First-principles data

Crystal & Theory & ORR overpotential [V] \\
\hline
Rh₃Pd/Ru(0001) under −0.8% strain & RPBE with the computational hydrogen electrode & 1.24 \\
Ir(111)-supported Rh layer & RPBE with the computational hydrogen electrode & 1.13 \\